Task: estimate the HSE result for monoclinic BaO8P2Se [#12] ((001) in-plane biaxial strain of -3%).
Answer: longest distance from P to its first shell of neighbours 1.545 Å and strain normal to the (001) plane 2.004 %

Q: What does r²SCAN give for orthorhombic BIn3P4 [#44] ((001) in-plane biaxial strain of -2.4%)?
A: The longest distance from P to its first shell of neighbours is 2.594 Å and the strain normal to the (001) plane is 2.238 %.

Task: estimate the r²SCAN result for orthorhombic AsGa5N2P2 [#44] (uniaxially strained by -2% along [010]).
Answer: longest distance from P to its first shell of neighbours 2.311 Å and mean transverse strain 0.530 %

Task: estimate the r²SCAN result for monoclinic AsBi2PSc4 [#10] ((010) in-plane biaxial strain of -1%).
Answer: longest distance from P to its first shell of neighbours 2.713 Å and strain normal to the (010) plane 0.724 %

Task: estimate the HSE result for orthorhombic Mg2N3P [#36].
Answer: longest distance from P to its first shell of neighbours 1.684 Å

Task: estimate the r²SCAN result for monoclinic CrP4V3 [#6] ((001) in-plane biaxial strain of -2%).
Answer: longest distance from P to its first shell of neighbours 2.672 Å and strain normal to the (001) plane 1.279 %

Q: What does r2SCAN+D3(BJ) give for monoclinic O6P4S [#14] (under 3 GPa)?
A: The longest distance from P to its first shell of neighbours is 1.686 Å and the change in volume is -14.57 %.

Q: What does r²SCAN give for Sc2PSe [Pmmn] (-0.75% biaxial strain in the (001) plane)?
A: The longest distance from P to its first shell of neighbours is 2.664 Å and the strain normal to the (001) plane is 0.471 %.

Task: estimate the GGA-PBEsol result for orthorhombic Cl2Li5PS4 [#38].
Answer: longest distance from P to its first shell of neighbours 2.059 Å

Q: What does r²SCAN give for triclinic Bi4CoP4Rh3 [#1]?
A: The longest distance from P to its first shell of neighbours is 2.363 Å.

Q: What does HSE give for monoclinic FePSe [#14] (uniaxially strained by +0.75% along [001])?
A: The longest distance from P to its first shell of neighbours is 2.335 Å and the mean transverse strain is -0.103 %.

Q: What does r²SCAN give for orthorhombic AgPSe [#62]?
A: The longest distance from P to its first shell of neighbours is 2.400 Å.

Q: What does r²SCAN give for orthorhombic AlIn3P2Sb2 [#38] (uniaxially strained by +1% along [100])?
A: The longest distance from P to its first shell of neighbours is 2.614 Å and the mean transverse strain is -0.264 %.

Task: estimate the HSE06+D3 result for POCl3 [Pmn21] (at 4.5 GPa).
Answer: longest distance from P to its first shell of neighbours 1.451 Å and change in volume -27.65 %

Q: What does HSE give for ZnP2 [Pna21] (at 5 GPa)?
A: The longest distance from P to its first shell of neighbours is 2.358 Å and the change in volume is -5.757 %.

Task: estimate the r²SCAN result for monoclinic As2Ni8P [#12] ((001) in-plane biaxial strain of +0.8%).
Answer: longest distance from P to its first shell of neighbours 2.281 Å and strain normal to the (001) plane -0.992 %

Task: estimate the r²SCAN result for Ga5P3As2 [C2] (-1% biaxial strain in the (010) plane).
Answer: longest distance from P to its first shell of neighbours 2.362 Å and strain normal to the (010) plane 0.819 %

Q: What does r2SCAN+D3(BJ) give for monoclinic PSb2Te3 [#8] (uniaxially strained by -0.5% along [001])?
A: The longest distance from P to its first shell of neighbours is 3.120 Å and the mean transverse strain is 0.177 %.

Task: estimate the r²SCAN result for In3Ga4P6As [Cm] (-2.25% biaxial strain in the (100) plane).
Answer: longest distance from P to its first shell of neighbours 2.536 Å and strain normal to the (100) plane 1.470 %

Q: What does r²SCAN give for Al6PSb5 [Pmmm] (at 1.5 GPa)?
A: The longest distance from P to its first shell of neighbours is 2.600 Å and the change in volume is -2.681 %.

Q: What does GGA-PBEsol give for beta-Li3O4P [#31] (uniaxially strained by -1% along [100])?
A: The longest distance from P to its first shell of neighbours is 1.555 Å and the mean transverse strain is 0.294 %.

Q: What does r²SCAN give for monoclinic As2Nb3P2Ta [#5] ((001) in-plane biaxial strain of +4.5%)?
A: The longest distance from P to its first shell of neighbours is 2.694 Å and the strain normal to the (001) plane is -1.837 %.

Task: estimate the r²SCAN result for In2PAs [Pm] (+1.6% biaxial strain in the (001) plane).
Answer: longest distance from P to its first shell of neighbours 2.601 Å and strain normal to the (001) plane -0.913 %

Task: estimate the r²SCAN result for monoclinic AlGa5P2Sb4 [#5] ((001) in-plane biaxial strain of -1.6%).
Answer: longest distance from P to its first shell of neighbours 2.396 Å and strain normal to the (001) plane 1.347 %